## K2TiP2 [Ibam]
r²SCAN+rVV10 with independent particles and HSE06's gap, where absorption reaches 1 per μm results
photon energy at which the absorption coefficient reaches 1 μm⁻¹: 1.23 eV

## LiGe2N3 [Cmc21]
r²SCAN+rVV10 with independent particles and HSE06's gap, at 589 nm results
optical birefringence at λ = 589 nm (provided ħω is below the direct bandgap): 0.008
real part of the refractive index at 589 nm (provided the direct gap exceeds the photon energy): 2.21

## PrRhC2 [Amm2]
r2SCAN meta-GGA results
enthalpy of formation: -0.4 eV/atom

## RbBe2F5 [P321]
r²SCAN+rVV10 results
remark: without LO-TO splitting
ω_max(Γ): 985 cm⁻¹

## SrCuAg [Imm2]
r2SCAN meta-GGA results
net magnetization: 0.0 μB per atom

## ZrBr4 [P21/c]
derived from perturbation theory for the dielectric response (r²SCAN) results
refractive index for light polarised along the slowest principal axis: 2.16
largest principal component of the Born dynamical charge on zirconium: 5.54 e

## Li2PdPt [P63/mmc]
DFT (PBEsol) results
electrical resistivity due to phonon scattering at 300 K along the least resistive direction: 3.18 μΩ·cm
resistivity anisotropy ρ_max/ρ_min: 3.66
300 K nanowire resistivity for a square cross section 8 nm on a side: 7.8 μΩ·cm

## K4ZrTiO6 [Cm]
r2SCAN meta-GGA results
computed bandgap: 4.2 eV

## Ba2ThPoO6 [P21/c]
r2SCAN meta-GGA results
enthalpy of formation: -2.8 eV/atom

## Zn2GeO4 [I-42m]
r2SCAN meta-GGA results
net magnetization: 0.0 μB per atom

## TiSb2O6 [P3]
r²SCAN+rVV10 results
remark: or more
effective electron mass mn* in the direction of largest mass: 50 m_0

## PbBr3 [R-3]
r2SCAN meta-GGA results
enthalpy of formation: -0.7 eV/atom

## Li2CdGeTe4 [I-4]
HSE06 hybrid DFT results
computed minimum direct energy gap: 2.05 eV

## BaPtH4 [P4/m]
HSE06 hybrid DFT results
computed minimum direct energy gap: 1.41 eV

## TcAs [Pnma]
r2SCAN meta-GGA results
net magnetization: 0.0 μB per atom

## Li5Pt2P2 [R-3m]
the learned potential PET-MAD, at its own relaxed structure and not DFT's results
volume after relaxation with a machine learning potential: 14.68 Å3/atom
MLIP formation energy (MLIP-relaxed structures): -0.710 eV/atom
machine-learned force field energy above the hull of competing phases at MLFF-optimised geometries: 90 meV atom⁻¹

## NiFeP2S2 [P21/c]
r2SCAN meta-GGA results
enthalpy of formation: -0.4 eV/atom

## LuBi2ScO6 [R3]
HSE06 hybrid DFT results
computed bandgap: 4.2 eV

## CaMgPd [P-62m]
phonons alone in r²SCAN, at 300 K results
electron mean free path λ at 300 K (r2SCAN): 20.7 nm

## AlPO4 [C2/c]
r²SCAN+rVV10 results
net magnetization: 0.0 μB per atom

## ScSb [P63/mmc]
DFT (PBEsol) results
300 K nanowire resistivity for a square cross section 8 nm on a side: 48.4 μΩ·cm

## Heusler YCu2In [Fm-3m]
DFT (PBEsol) results
phonon-limited TCR at 300 K: 0.35 % per K

## Re3Os [P63/mmc]
r2SCAN meta-GGA results
net magnetization: 0.0 μB per atom

## ThSe2Cl2 [C2/m]
r²SCAN+rVV10 results
D_calc: 5.21 g/cm^3
energy relative to competing phases: 31 meV atom⁻¹
cohesive energy per atom: 4.77 eV/atom